rev-vdW-DF2 gives the transition state for diffusion of H into the Ru(10-11) surface (1.5 H atoms/nm², between its most stable site on the surface and that up to 2.15 Å deep) a lower transverse-mode frequency of hydrogen in the rigid-lattice approximation of 1503 1/cm and a H vibrational frequency (higher of two transverse modes, frozen lattice) of 1786 1/cm.